formula	space group	case	functional	remark	result
As₂Ge₃P	C2/m, monoclinic	-	r2SCAN+rVV10	-	minimum Ge–P interatomic distance 2.34 angstrom; minimum Ge–As interatomic distance 2.44 angstrom; Ge–Ge nearest-neighbor distance 2.45 angstrom
bixbyite In2O3	Ia-3	Si on In's site next to a vacancy of In	PBE0	the host may rearrange around Si_In–v_In(+2); the host may rearrange around Si_In–v_In(+1)	(+1/+2) defect level above the top of the valence band 1.04 eV
MgO (magnesium monoxide)	-	F-on-O substitution adjacent to a Sc-on-Mg substitution	DFT-r2SCAN	-	(+1/+2) defect level above the top of the valence band 4.80 eV; (0/+1) defect level above the top of the valence band 5.52 eV
magnesium titanium nitride Mg₄TiN₄	P-1, triclinic	Mg vacancy, site 2i at 0.24 0.98 0.09	r2SCAN with HSE06 band edges	-	number of unpaired electrons in the +4 charge state 0.00; number of unpaired electrons in the 0 charge state 0.00; number of unpaired electrons in the -1 charge state 1; number of unpaired electrons in the -2 charge state 0.00
Mg(Al₀.₂₅Rh₀.₇₅)₂O₄	Fd-3m, cubic	substitutionally disordered alloy	DFT-r2SCAN	-	ΔH_f -1.94 eV per atom
strontium calcium oxide SrCaO₂	R-3m, rhombohedral	(10-14)-oriented surface, outermost layer SrCaO₂, subsurface SrCaO₂, from the bulk band edges	DFT-r2SCAN	-	E_vac − E_CBM 0.19 eV
barium nickel sulfide BaNi₂S₄	P2₁/m, monoclinic	(001)-oriented surface, outermost layer Ba (out of BaS), subsurface S (out of BaS) and S, from the bulk band edges	DFT-HSE06	-	E_vac − E_CBM 1.69 eV
C₁₀H₈CdN₆S₂	Cmce, orthorhombic	H vacancy, site 16g at 0.11 0.2 0.06	r2SCAN+rVV10 with HSE06 band edges	-	(-1/+1) defect level above the top of the valence band 1.64 eV; (-1/+1) defect level below the bottom of the conduction band 1.51 eV